monoclinic NbMoAs₄ (P2/m, #10) was studied in r2SCAN, where its Mo–neighbour distance averaged over the 11 closest atoms equals 2.818 Å.